Task: estimate the PBE result for a (001)-oriented slab of nickel hydride (NiH) (approximately 9 Å thick, with V on the outermost Ni sites).
Answer: work function 4.1 eV

Task: estimate the r²SCAN result for trigonal MgCdZnO3 (#156) (remark: doubtful: it includes the strain energy of another functional's geometry).
Answer: formation energy -1.9 eV per atom